DFT results

crystal & case & method & remark & result \\
\hline
a free-standing (110) film of 6 cation layers cut from tetragonal (P42/nmc) ZrO2 & indexed on a 3.6 × 3.6 × 5.2 Å cell, with 4 H2O taken up on each face per 26 Å² cell & r2SCAN+rVV10 & not checked against measurements & effective coordination number (ECN) in cation layer 1 from the surface, top and bottom averaged 7.7; effective coordination number (ECN) in cation layer 2 from the surface, top and bottom averaged 6.3; effective coordination number (ECN) in cation layer 3 from the surface, top and bottom averaged 6.8 \\
clean Co(0001) & ordered monolayer of the phosphonic acid C4H11O3P (R-PO(OH)2 → RPO3* + H2, R = butyl), 4.76 molecules per nm², 1 per cell & r2SCAN+rVV10 on rev-vdW-DF2 geometries & this kind of calculation missed its lab check; such changes were mostly too negative & work function change upon coating -1.89 eV \\